First-principles data

single Cu adatom on Ir-substituted W(110) (Ir in 1/4 of the top layer) by GGA-PBEsol (remark: the same calculation in r2SCAN+rVV10 missed its lab check on metal adatoms; the added element's arrangement is assumed) -> adsorption energy from the free atom (negative if bound) -3.865 eV
a single Ru adatom on Cu(111) with Si in a quarter of its top layer by GGA-PBEsol (remark: the same calculation in r2SCAN+rVV10 missed its lab check on metal adatoms; functionals disagree on its spin; the added element's arrangement is assumed) -> adsorption energy from the free atom (negative if bound) -5.037 eV
Pt/Ru(0001) (single adatom) by GGA-PBEsol (remark: the same calculation in r2SCAN+rVV10 missed its lab check on metal adatoms) -> adsorption energy from the free atom (negative if bound) -5.830 eV
one Co adatom on strained Mo(110) (εxx = εyy = +3%) by GGA-PBEsol (remark: the same calculation in r2SCAN+rVV10 missed its lab check on metal adatoms; functionals disagree on its spin) -> adsorption energy from the free atom (negative if bound) -5.259 eV